First-principles data

| crystal | symmetry | case | functional | remark | energy of formation [eV/atom] |
|---|---|---|---|---|---|
| GaSi3C3N | Pm | - | RPA@r²SCAN | - | -0.4 |
| AgInBi | Immm | - | hybrid DFT (HSE06) | doubtful: it includes the strain energy of another functional's geometry | 0.0 |
| RuNi2Cu2 | R-3m | - | DFT (r2SCAN) | - | 0.1 |
| YFe2GeP | I4mm | - | SevenNet-0 (machine-learned potential) | - | -0.8 |
| tetragonal ordered Cs1.5K0.5In3 | I-4m2, no. 119 | - | LDA+SOC | - | -0.2 |
| monoclinic Ir4Ta2ScYSb4 | Pm, no. 6 | - | PET-OMAD-S (machine-learned potential) | - | -0.7 |
| CdHg6SeS6 | Imm2 | - | r²SCAN+D3(BJ)-ATM+SOC | doubtful: it includes the strain energy of another functional's geometry | -0.4 |
| tetragonal CoRhCaP2 | I-4m2, no. 119 | - | hybrid DFT (HSE06) | doubtful: it includes the strain energy of another functional's geometry | -0.9 |
| tetragonal BiSnIn | I4mm, no. 107 | - | DFT (r2SCAN) | - | 0.2 |
| orthorhombic Co12Ti3Ta | Immm, no. 71 | - | DFT (PBEsol) | - | -0.2 |
| tetragonal NiRh2Mg | I-4m2, no. 119 | - | OFR2 | doubtful: it includes the strain energy of another functional's geometry | -0.1 |
| rhombohedral niobium disulphide (NbS2) | R3m, no. 160 | two-dimensional structure, 1 layer | HSE06+D3(BJ) | doubtful: it includes the strain energy of another functional's geometry | -1.0 |